DFT results

Task: estimate the ωB97M-V//r²SCAN+rVV10 result for the reaction Ti* + 2 Al(CH3)3(g) → [2 Al in Ti's place, with 2 CH3 adsorbed]* + Ti(CH3)4(g) at a top Ti atom (originally bonded to 5 O) on bare rutile-phase TiO2(110) slab (cell area 1.15 nm²) (remark: not checked against measurements; a state may be metastable; sensitive to the slab's thickness; the new atom lies far from the old one's site).
Answer: reaction energy for the conversion step -2.09 eV

Task: estimate the a mean-field microkinetic model on r²SCAN+rVV10//rev-vdW-DF2 (worse than guessing on published processes) result for Ru thermal ALD process RuCl4/O2/NH3 on Ru(0001) (doses: 10 Pa for 2 s then 100 Pa for 10 s then 100 Pa for 10 s, with 5 s purges) (remark: this model missed its lab check; the precursor may be bound too weakly, as this method favours another spin; no growth of Ru, with solid RuO2 favoured; that may be false, as this functional puts deposition too far uphill).
Answer: net Ru GPC at 100 °C 0.00 atoms/nm², net Ru GPC at 200 °C 0.00 atoms/nm² and net Ru GPC at 300 °C 0.00 atoms/nm²

Task: estimate the r²SCAN ΔSCF result for a Ga atom (neighbours O at 1.81, 1.81, 1.87 and 1.88 Å; nearest metal In at 2.98 Å) in non-crystalline In-Ga oxide of metal composition In:Ga = 3:1 (quenched sample no. 2, free of defects) (remark: not checked against measurements; a learned potential made the glass).
Answer: Ga 2p chemical shift in binding energy, referenced to the average of all Ga sites in the defect-free film -0.36 eV

Task: estimate the GGA-PBEsol result for perovskite CdZrO3 (stress-free, space group R3c, pseudocubic axes a ≤ b ≤ c, single domain at 0 K and fixed strain) (remark: not checked against measurements).
Answer: c-axis large-signal dielectric constant κ for a ±1 MV/cm field swing 28.6, ΔPc at 1 MV/cm (E ∥ c, stiffer sense) 2.40 μC/cm2, dielectric energy density at 1 MV/cm along the stiffer of the ±c directions 1.20 J/cm³, induced polarization at 1 MV/cm in the softer direction along the c axis 2.50 μC/cm2 and U_stored (E = 1 MV/cm, E ∥ c, softer polarity) 1.26 J/cm³

Q: What does r²SCAN give for an O atom (bonded to 3 Ga; to 1 In and 2 Ga without the defect; 3.38 Å from the defect) at interstitial H (charge -1; as a hydroxyl; nearest metals Ga at 2.2 Å, Ga at 2.3 Å, Ga at 2.6 Å, Zn at 2.7 Å and Ga at 2.8 Å) in a-InGaZnO4 model prepared by cooling at 270 K/ps (remark: not checked against measurements; a learned potential made the glass; metals trap two of the electrons, and in HSE06 such forms are almost never as stable as charge +1; includes a lasting rearrangement of the glass; without the cell's charged background, about 0.2 eV higher per unit of positive charge; with the core hole its sign may differ)?
A: The initial-state ΔBE(O 1s) vs. the O mean in the defect-free film is -0.20 eV and the change in the atom's initial-state O 1s binding energy on introducing the defect is -0.49 eV.

Q: What does RPBE on rescaled r²SCAN geometries give for the F-O pair (interstitial F and interstitial O) in Al2Cu (#140) (θ-phase structure, supercell of 96 sites, pair separation 2.94 Å, no shared host neighbors, F with 2 Al neighbors, O with 4 Al neighbors) (remark: not checked against measurements)?
A: The pair binding energy (positive when binding is favorable) is 0.275 eV.

Q: What does r²SCAN+rVV10 give for zinc- and vanadium-codoped wurtzite AlN, with 16.7% and 8.33% of cation sites occupied, respectively (zero stress, one Al36Zn8V4N48 special quasirandom structure (SQS), single-domain) (remark: not checked against measurements; the gap is narrow, which makes responses unsure)?
A: The piezoelectric tensor component e33 is 1.39 C/m², the piezoelectric tensor component e31 is -0.48 C/m², the piezoelectric tensor component e15 is -0.23 C/m² and the clamped-film piezoelectric coefficient e31,f is -0.93 C/m².

Q: What does rev-vdW-DF2 give for the reaction MoCl4* + SiH3* → MoCl3* + SiH3Cl* on Si-terminated hexagonal MoSi2(10-11) (remark: this method puts whole depositions too far uphill; the surface itself rearranges)?
A: The reaction energy E_rxn, non-interacting separate adsorbates is -0.03 eV.